Simulation summary

H₃TeCCl₃ [P2₁/c], +2% axial strain in the [010] direction / r²SCAN+D3(BJ) / energy difference ΔE with respect to the unstrained lattice 0.119 meV atom⁻¹ / tension-positive uniaxial stress 0.152 GPa
Li5AgO2S [P4/mmm], -1.5% uniaxial strain along [100] / DFT-PBEsol / energy difference ΔE with respect to the unstrained lattice 1.022 meV atom⁻¹ / tension-positive uniaxial stress -1.443 GPa
InCu₇O₄ [P2/m], +3% (100) biaxial strain, out-of-plane dimension fixed / MACE-MPA-0 (machine-learned potential) / energy difference ΔE with respect to the unstrained lattice 10.35 meV atom⁻¹ / mean biaxial stress (tension positive) 3.575 GPa
ScAlO₃ perovskite [Pnma], -3% axial strain in the [001] direction / rigid-ion Morse (force field) / energy difference ΔE with respect to the unstrained lattice 9.167 meV atom⁻¹ / tension-positive uniaxial stress -10.10 GPa